- Ga4 Ge1 Sb2 Te1 (I-42m): QSGW with the vertex Eg (QSGW with vertex corrections) 1.01 eV, minimum vertical gap Eg,dir at the vertex-corrected QSGW level 1.01 eV
- Ag2 Mg10 Y1 (Fmmm): r²SCAN formation energy per atom -0.10 eV atom⁻¹
- Ga2 S1 Si1 (I-42d): HSE06 volume 21.7 Å^3/atom
- Ac1 Ga4 Ir2(101) surface (Pnma): r²SCAN work function Φ 2.93 eV